Computed values

[TASK] Al2AsSb in Pmm2: computed band gap = 1.48 eV